Computed values

Calculations on amorphous Si78Ge12Al10 oxide with r2SCAN+rVV10 (remark: a learned potential made the glass) yield a harmonic vibrational heat capacity per unit mass at 100 K of 0.254 J g⁻¹ K⁻¹, a harmonic vibrational heat capacity per unit mass at 150 K of 0.394 J g⁻¹ K⁻¹, a harmonic vibrational heat capacity per unit mass at 200 K of 0.511 J g⁻¹ K⁻¹, a harmonic vibrational heat capacity per unit mass at 250 K of 0.609 J g⁻¹ K⁻¹, a harmonic vibrational heat capacity per unit mass at 300 K of 0.691 J g⁻¹ K⁻¹ and a harmonic vibrational heat capacity per unit mass at 400 K of 0.816 J g⁻¹ K⁻¹.
With r²SCAN, we obtain for amorphous Fe-W-B-C (15 at.% W, 10 at.% B and 9 at.% C, balance Fe) (remark: a learned potential made the glass) a harmonic vibrational heat capacity per unit mass at 100 K of 0.178 J g⁻¹ K⁻¹, a harmonic vibrational heat capacity per unit mass at 150 K of 0.245 J g⁻¹ K⁻¹, a harmonic vibrational heat capacity per unit mass at 200 K of 0.285 J g⁻¹ K⁻¹, a harmonic vibrational heat capacity per unit mass at 250 K of 0.310 J g⁻¹ K⁻¹, a harmonic vibrational heat capacity per unit mass at 300 K of 0.326 J g⁻¹ K⁻¹ and a harmonic vibrational heat capacity per unit mass at 400 K of 0.345 J g⁻¹ K⁻¹.
Calculations on amorphous Mg-Cu-Au (28.5 at.% Cu and 1.5 at.% Au, balance Mg) with r²SCAN (remark: a learned potential made the glass) yield a harmonic vibrational heat capacity per unit mass at 100 K of 0.389 J g⁻¹ K⁻¹, a harmonic vibrational heat capacity per unit mass at 150 K of 0.504 J g⁻¹ K⁻¹, a harmonic vibrational heat capacity per unit mass at 200 K of 0.561 J g⁻¹ K⁻¹, a harmonic vibrational heat capacity per unit mass at 250 K of 0.592 J g⁻¹ K⁻¹, a harmonic vibrational heat capacity per unit mass at 300 K of 0.610 J g⁻¹ K⁻¹ and a harmonic vibrational heat capacity per unit mass at 400 K of 0.629 J g⁻¹ K⁻¹.
With r2SCAN+rVV10, we obtain for amorphous Al55Ca26P19 oxide (remark: a learned potential made the glass) a harmonic vibrational heat capacity per unit mass at 100 K of 0.270 J g⁻¹ K⁻¹, a harmonic vibrational heat capacity per unit mass at 150 K of 0.429 J g⁻¹ K⁻¹, a harmonic vibrational heat capacity per unit mass at 200 K of 0.561 J g⁻¹ K⁻¹, a harmonic vibrational heat capacity per unit mass at 250 K of 0.667 J g⁻¹ K⁻¹, a harmonic vibrational heat capacity per unit mass at 300 K of 0.751 J g⁻¹ K⁻¹ and a harmonic vibrational heat capacity per unit mass at 400 K of 0.870 J g⁻¹ K⁻¹.
With r2SCAN+rVV10, we obtain for amorphous tin indium aluminum oxide (In/(Sn+In+Al) = 0.26, Al/(Sn+In+Al) = 0.09) (remark: a learned potential made the glass) a harmonic vibrational heat capacity per unit mass at 100 K of 0.159 J g⁻¹ K⁻¹, a harmonic vibrational heat capacity per unit mass at 150 K of 0.238 J g⁻¹ K⁻¹, a harmonic vibrational heat capacity per unit mass at 200 K of 0.300 J g⁻¹ K⁻¹, a harmonic vibrational heat capacity per unit mass at 250 K of 0.348 J g⁻¹ K⁻¹, a harmonic vibrational heat capacity per unit mass at 300 K of 0.383 J g⁻¹ K⁻¹ and a harmonic vibrational heat capacity per unit mass at 400 K of 0.427 J g⁻¹ K⁻¹.
Calculations on amorphous calcium silicon oxide (Si/(Ca+Si) = 0.5) with r2SCAN+rVV10 (remark: a learned potential made the glass) yield a harmonic vibrational heat capacity per unit mass at 100 K of 0.296 J g⁻¹ K⁻¹, a harmonic vibrational heat capacity per unit mass at 150 K of 0.451 J g⁻¹ K⁻¹, a harmonic vibrational heat capacity per unit mass at 200 K of 0.569 J g⁻¹ K⁻¹, a harmonic vibrational heat capacity per unit mass at 250 K of 0.660 J g⁻¹ K⁻¹, a harmonic vibrational heat capacity per unit mass at 300 K of 0.732 J g⁻¹ K⁻¹ and a harmonic vibrational heat capacity per unit mass at 400 K of 0.835 J g⁻¹ K⁻¹.
With r2SCAN+rVV10, we obtain for amorphous Si57B23La20 oxide (remark: a learned potential made the glass) a harmonic vibrational heat capacity per unit mass at 100 K of 0.232 J g⁻¹ K⁻¹, a harmonic vibrational heat capacity per unit mass at 150 K of 0.341 J g⁻¹ K⁻¹, a harmonic vibrational heat capacity per unit mass at 200 K of 0.431 J g⁻¹ K⁻¹, a harmonic vibrational heat capacity per unit mass at 250 K of 0.506 J g⁻¹ K⁻¹, a harmonic vibrational heat capacity per unit mass at 300 K of 0.569 J g⁻¹ K⁻¹ and a harmonic vibrational heat capacity per unit mass at 400 K of 0.665 J g⁻¹ K⁻¹.
Calculations on amorphous B₀.₆N₀.₄:H (35 at.% H, 2.630 g/cm3) with r2SCAN+rVV10 (remark: a learned potential made the glass; the glass is under strong stress) yield a harmonic vibrational heat capacity per unit mass at 100 K of 0.119 J g⁻¹ K⁻¹, a harmonic vibrational heat capacity per unit mass at 150 K of 0.286 J g⁻¹ K⁻¹, a harmonic vibrational heat capacity per unit mass at 200 K of 0.487 J g⁻¹ K⁻¹, a harmonic vibrational heat capacity per unit mass at 250 K of 0.701 J g⁻¹ K⁻¹, a harmonic vibrational heat capacity per unit mass at 300 K of 0.916 J g⁻¹ K⁻¹ and a harmonic vibrational heat capacity per unit mass at 400 K of 1.30 J g⁻¹ K⁻¹.
Calculations on amorphous Si₀.₈₃₂N₀.₁₆₈:H (5 at.% H, 2.418 g/cm3) with r2SCAN+rVV10 (remark: a learned potential made the glass) yield a harmonic vibrational heat capacity per unit mass at 500 K of 0.882 J g⁻¹ K⁻¹ and a harmonic vibrational heat capacity per unit mass at 600 K of 0.916 J g⁻¹ K⁻¹.
Calculations on amorphous aluminum zirconium titanium oxide (Zr/(Al+Zr+Ti) = 0.25, Ti/(Al+Zr+Ti) = 0.14) with r2SCAN+rVV10 (remark: a learned potential made the glass) yield a harmonic vibrational heat capacity per unit mass at 100 K of 0.200 J g⁻¹ K⁻¹, a harmonic vibrational heat capacity per unit mass at 150 K of 0.341 J g⁻¹ K⁻¹, a harmonic vibrational heat capacity per unit mass at 200 K of 0.461 J g⁻¹ K⁻¹, a harmonic vibrational heat capacity per unit mass at 250 K of 0.557 J g⁻¹ K⁻¹, a harmonic vibrational heat capacity per unit mass at 300 K of 0.630 J g⁻¹ K⁻¹ and a harmonic vibrational heat capacity per unit mass at 400 K of 0.729 J g⁻¹ K⁻¹.
Calculations on amorphous SiBON (28.8 at.% Si, 7.7 at.% B, 52.1 at.% O and 11.4 at.% N) with r2SCAN+rVV10 (remark: a learned potential made the glass) yield a harmonic vibrational heat capacity per unit mass at 100 K of 0.248 J g⁻¹ K⁻¹, a harmonic vibrational heat capacity per unit mass at 150 K of 0.400 J g⁻¹ K⁻¹, a harmonic vibrational heat capacity per unit mass at 200 K of 0.532 J g⁻¹ K⁻¹, a harmonic vibrational heat capacity per unit mass at 250 K of 0.647 J g⁻¹ K⁻¹, a harmonic vibrational heat capacity per unit mass at 300 K of 0.745 J g⁻¹ K⁻¹ and a harmonic vibrational heat capacity per unit mass at 400 K of 0.899 J g⁻¹ K⁻¹.
With r²SCAN, we obtain for amorphous Mg-B-Ti-Zr (21 at.% B, 21 at.% Ti and 18 at.% Zr, balance Mg) (remark: a learned potential made the glass; the alloy has partly unmixed) a harmonic vibrational heat capacity per unit mass at 100 K of 0.304 J g⁻¹ K⁻¹, a harmonic vibrational heat capacity per unit mass at 150 K of 0.417 J g⁻¹ K⁻¹, a harmonic vibrational heat capacity per unit mass at 200 K of 0.485 J g⁻¹ K⁻¹, a harmonic vibrational heat capacity per unit mass at 250 K of 0.528 J g⁻¹ K⁻¹, a harmonic vibrational heat capacity per unit mass at 300 K of 0.557 J g⁻¹ K⁻¹ and a harmonic vibrational heat capacity per unit mass at 400 K of 0.590 J g⁻¹ K⁻¹.